Calculated properties

MACE-MPA-0 (machine-learned potential) gives HfGeSi2O8 (P3) (remark: without LO-TO splitting) a highest Γ-point phonon frequency of 1098 cm⁻¹.
DFT (PBEsol) gives Hf2AuCuSi4 (P-4m2, #115) a cell volume per atom of 15.6 A^3/atom.
DFT (PBE) predicts that chalcopyrite copper indium telluride (biaxial ε_∥ = +2.25%, (110) plane) has a strain along the (110) plane normal of -1.542 %.
r2SCAN meta-GGA gives KPdF3 (Pm-3m, #221) a compression modulus of 81 GPa.
DFT-LDA predicts that Ti3O4Te2 (P-3m1, #164) (remark: doubtful: it includes the strain energy of another functional's geometry) has a ΔH_f of -2.23 eV atom⁻¹.
r2SCAN meta-GGA gives Rb2PtSi2 (P-3m1, #164) (remark: doubtful: the gap is so narrow that the bands may be inverted) a m_e* of 0.19 m0.
rev-vdW-DF2 predicts that Hg2SO4 (mercury(I) sulfate) (P2/c, #13) (biaxial ε_∥ = -2%, (001) plane) has a m_e* of 0.38 m0.
DFT (PBE) predicts that Ca2PbSnO6 (C2/m, #12) has a ρ_calc of 6.038 g cm⁻³, an average nearest-neighbor distance of 2.150 Å, an a-axis lattice constant of 9.996 Å, a unit cell dimension b of 5.830 Å, a c lattice constant of 5.754 Å and a β (conventional cell) of 124.6 degrees.
DFT (PBEsol) predicts that CoAu2Ag (C2/m, #12) has a total magnetic moment per atom of 0.43 μB per atom.
revPBE predicts that Cu2Cl3 (R-3c, #167) has a D(E) averaged from about 0.2 eV below to about 0.2 eV above E_F of 1.095 states/eV per atom, a spin polarisation in the vicinity of the Fermi level of -7.00 % and a maximum spin magnetic moment on a single atom of 0.056 Bohr magnetons.
GW (G₀W₀@PBE) gives ZrBr4 (zirconium tetrabromide) (P2/c, #13) a theoretical bandgap energy of 4.74 eV.
RPBE gives NaSbF6 (sodium hexafluoroantimonate) (Fm-3m, #225) (+1.6% [110] uniaxial strain, lateral dimensions fixed) a theoretical bandgap energy of 4.87 eV.
rev-vdW-DF2 predicts that WVSeTe3 (P3m1, #156) (remark: doubtful) has a D(E) averaged from about 0.2 eV below to about 0.2 eV above E_F of 0.283 states/eV per atom and a spin polarisation in the vicinity of the Fermi level of -13.15 %.
r2SCAN meta-GGA gives Fe6Co5Ni (Cmmm, #65) (biaxial ε_∥ = +1%, (001) plane) a total magnetic moment per atom of 2.34 μB per atom.
PET-MAD-S 1.6+D3(BJ) (machine-learned potential) predicts that cubic SrSnO3 (Pm-3m) (+2% uniaxial strain along [001]) has a total energy per atom referenced to zero strain of 4.640 meV/atom and a uniaxial stress (tension positive) of 5.430 GPa.
HSEsol predicts that a sheet of BiSbSTe2 has a theoretical minimum direct energy gap of 1.424 eV.
DFT (PBEsol) predicts that CsSnBrI2 perovskite (P4/mmm, #123) (biaxial ε_∥ = +1.5%, (001) plane) (remark: doubtful: the gap is so narrow that the bands may be inverted) has a hole conductivity effective mass (directional harmonic mean) of 0.028 m0.
DFT (PBE) gives In2Al2As2SbP (Pm, #6) (under biaxial strain of +2% in the (100) plane, other dimensions fixed) a theoretical minimum direct energy gap of 0.170 eV.
r²SCAN+D3(BJ) gives AsI3 (arsenic triiodide) (R-3, #148) (uniaxial [1-100] strain of -0.8%) an a-axis lattice constant of 7.152 Å, a c lattice constant of 20.66 Å, a ρ_calc of 4.935 g cm⁻³ and a ⟨ε_⊥⟩ of 0.084 %. Experiment gives unstrained AsI3 (DO5, R-3) a = 7.19, c = 21.38 Å. Experiment gives unstrained AsI3 (hexagonal, R-3) a density of 4.73 g/cm³ (298 K).
MACE-MPA-0 (machine-learned potential) gives Pd3NiSi4 (R3) a shear modulus (VRH average) of 26.73 GPa, an aggregate Young's modulus Y (VRH) of 75.35 GPa, an elastic stiffness c11 of 161.7 GPa, an elastic stiffness c12 of 120.4 GPa, an elastic stiffness c13 of 111.0 GPa and an elastic stiffness c33 of 256.2 GPa.
DFT (PBEsol) predicts that BaO2 (barium peroxide) (I4_1/amd, #141) has an energy relative to the I4/mmm phase of 1006 meV/atom.
PET-OMat-S (machine-learned potential) predicts that AuPdSn2 (P-3m1, #164) has a cell volume per atom of 22.2 A^3/atom.
DFT (PBE) gives YSc3Al2N6 (C2, #5) (under biaxial strain of +2% in the (001) plane, other dimensions fixed) a hole conductivity effective mass (directional harmonic mean) of 0.404 m0, a total energy per atom referenced to zero strain of 13.24 meV/atom and a ⟨σ_∥⟩ (tension positive) of 9.094 GPa.
DFT (PBE) gives NbAs (Fm-3m) (remark: doubtful: it includes the strain energy of another functional's geometry) a ΔH_f of -0.22 eV atom⁻¹.
Stillinger-Weber (force field) predicts that Cd3ZnSe2Te2 (P3m1, #156) (uniaxial [0001] strain of -1.5%) has a total energy per atom referenced to zero strain of 1.315 meV/atom and a uniaxial stress (tension positive) of -0.921 GPa.
PBE+D3(BJ) gives Al2NP (P-6m2, #187) (remark: doubtful: the cell is unstable against strain in DFT) an elastic stiffness c11 of 156.8 GPa, an elastic stiffness c12 of 238.8 GPa, an elastic stiffness c13 of 32.30 GPa, an elastic stiffness c33 of 61.61 GPa and an elastic stiffness c44 of 11.77 GPa.
EAM (force field) gives CoAg (R-3m) (+2.25% uniaxial strain along [0001]) a total energy per atom referenced to zero strain of 4.375 meV/atom and a uniaxial stress (tension positive) of 4.359 GPa.
DFT (PBEsol) predicts that a sheet of GeSb2Te4 (GST124) (biaxially strained in plane by +2%) (remark: doubtful) has an electron affinity (EA) of 4.53 eV.
DFT (PBEsol) predicts that Ba3HfTi2O9 (P4/mmm) (remark: without LO-TO splitting) has a highest Γ-point phonon frequency of 704 cm⁻¹.
r2SCAN meta-GGA gives Ge5Sn (P2/m, #10) (biaxial ε_∥ = +2.4%, (001) plane) a D(E) averaged from about 0.4 eV below to about 0.4 eV above E_F of 0.055 states/eV per atom.
DFT (PBE) predicts that Pt2GeSi (P2_1/m, #11) has a cell volume per atom of 16.2 A^3/atom.
PET-OMAD-S (machine-learned potential) predicts that SnSi4Ge5 (I-4m2) (remark: without LO-TO splitting) has a highest Γ-point phonon frequency of 390 cm⁻¹.